Simulation summary

NiBi2PtO6 (R3, no. 146), V_O⁰ (3-fold site), 30-atom cell by HSE → average outward relaxation of the first-neighbor shell around the defect -0.045 Å, maximum host-atom displacement 0.256 Å